Crystal & System & Theory & Remark & Result \\
\hline
isolated slab with 2 metal-atom layers built from bulk ferroelectric Pca21 Hf0.5Zr0.5O2 in the (111) orientation & polar axis c, Hf and Zr in alternate planes, with 4 × (O replaced by 2 F) on each face per 45 Å² cell & r²SCAN on r²SCAN+rVV10 geometries & not checked against measurements; includes the effect of the field from its faces' net charge; it may have no barrier to the lower form; only metastable & surface excess energy per unit area, averaged over the top and bottom surfaces and referenced to the crystal and free HF and H2O at 0 K -0.899 J/m^2; excess energy over the bulk monoclinic (P21/c) polymorph and free HF and H2O molecules at 0 K -581.8 meV per cation; reaction energy relative to the bare film per O replaced by 2 F, consuming HF and releasing H2O (negative if favorable) -1.557 eV \\
a free-standing (101) film of 8 cation layers cut from polar orthorhombic (Pca21) HfO2 & polar axis c, with 1 HCl taken up on each face per 36 Å² cell & r²SCAN+rVV10 & not checked against measurements; includes the effect of the field from its faces' net charge; it may have no barrier to the lower form; only metastable & slab energy in excess of the bulk crystal and free HCl at 0 K, divided by the total area of both surfaces 1.075 J/m^2; E_rel w.r.t. monoclinic P21/c bulk and HCl(g) at 0 K 349.9 meV per cation; adsorption energy per HCl relative to the bare film (negative if favorable) -2.942 eV; E − E_min (E_min: lowest energy found for this film) 47 meV per cation \\
isolated slab with 2 metal-atom layers built from bulk ferroelectric Pca21 ZrO2 in the (111) orientation & polar axis c, with 4 × (O replaced by 2 F) on each face per 46 Å² cell, faces named by its polarization as cut & PBEsol on r²SCAN+rVV10 geometries & not checked against measurements; the film left that phase as it relaxed, and what it became depends on the search; the phase may yet survive in DFT & surface excess energy per unit area, averaged over the top and bottom surfaces and referenced to the crystal and free HF and H2O at 0 K -0.976 J/m^2; excess energy over the bulk monoclinic (P21/c) polymorph and free HF and H2O molecules at 0 K -644.4 meV per cation; reaction energy relative to the bare film per O replaced by 2 F, consuming HF and releasing H2O (negative if favorable) -1.533 eV; vacuum level step across the film (positive-polarization side minus negative-polarization side) 0.39 eV \\